Computed values

Task: estimate the LDA result for lead metastannate (PbSnO3) (#99).
Answer: energy relative to the Pm-3m structure -21.59 meV/atom

Q: What does LDA give for yttrium orthoaluminate (YAlO3) (#167)?
A: The energy relative to the Pm-3m structure is -100.5 meV/atom.

Task: estimate the rigid-ion Morse (force field) result for SrZrO3 (Pnma).
Answer: energy relative to the Pm-3m structure -20.89 meV/atom

Task: estimate the r2SCAN result for PZO (PbZrO3) (#38).
Answer: energy relative to the Pm-3m structure -47.72 meV/atom

Task: estimate the BLYP result for tetragonal PTO.
Answer: energy relative to the Pm-3m structure -78.94 meV/atom

Q: What does r2SCAN+D3(BJ) give for Na3SI (R3m)?
A: The energy relative to the Pm-3m structure is -0.22 meV/atom.

Task: estimate the LAK result for SrTiO3 (P4mm) (remark: doubtful).
Answer: energy relative to the Pm-3m structure -0.50 meV/atom

Q: What does PBE give for yellow-phase cesium lead triiodide (remark: doubtful: it includes the strain energy of another functional's geometry)?
A: The energy relative to the Pm-3m structure is -34.26 meV/atom.

Task: estimate the PBE result for rhombohedral potassium niobium oxide.
Answer: energy relative to the Pm-3m structure -10.75 meV/atom

Q: What does LDA give for simple cubic bismuth (input structure in space group P21/m) (remark: doubtful: it includes the strain energy of another functional's geometry)?
A: The energy relative to the Pm-3m structure is -1.43 meV/atom.

Q: What does r2SCAN give for strontium stannate (SrSnO3) (#74)?
A: The energy relative to the Pm-3m structure is -30.96 meV/atom.

Q: What does PBEsol give for β-tin (#141) (remark: doubtful)?
A: The energy relative to the Pm-3m structure is -59.39 meV/atom.

Task: estimate the PBE result for cubic perovskite lead hafnate (optimization started from an orthorhombic Pmmm cell) (remark: doubtful: it includes the strain energy of another functional's geometry).
Answer: energy relative to the Pm-3m structure 0.04 meV/atom

Q: What does PBE give for rhombohedral lanthanum gallate (input structure in space group R3c)?
A: The energy relative to the Pm-3m structure is -60.06 meV/atom.

Task: estimate the PBEsol result for tetragonal perovskite BTO.
Answer: energy relative to the Pm-3m structure -3.13 meV/atom

Q: What does GFN1-xTB (tight binding) give for rock-salt lead(II) selenide?
A: The energy relative to the Pm-3m structure is -208.8 meV/atom.

Task: estimate the PET-OMAD-S (machine-learned potential) result for Ti3Nb (I4/mmm).
Answer: energy relative to the Pm-3m structure -26.46 meV/atom

Q: What does MACE-MPA-0 (machine-learned potential) give for cubic BaSnO3 (Pm-3m) (started as P4mm)?
A: The energy relative to the Pm-3m structure is 0.00 meV/atom.

Q: What does MACE-MPA-0 (machine-learned potential) give for rhombohedral LAO (#167)?
A: The energy relative to the Pm-3m structure is -7.03 meV/atom.

Q: What does SevenNet-l3i5 (machine-learned potential) give for Ni3Fe (Pmmn)?
A: The energy relative to the Pm-3m structure is -5.64 meV/atom.

Task: estimate the RPBE result for yttrium trifluoride (YF3) (#221) (relaxed from the R32 structure).
Answer: energy relative to the Pm-3m structure -0.01 meV/atom